First-principles data

La3Pd2Ge4 in C2/m, +1% uniaxial strain along [010], other dimensions held | MACE-MPA-0 (machine-learned potential) | energy relative to the unstrained cell: 0.906 meV/atom | uniaxial stress, positive in tension: 1.223 GPa